First-principles data

| Compound | Space group | Method | Remark | E_mix (ref. Li2O and Li2Se, both Fm-3m) [meV/atom] |
|---|---|---|---|---|
| Li8SeO3 | Pm-3m | DFT (r2SCAN) | doubtful: it includes the strain energy of another functional's geometry | 177.8 |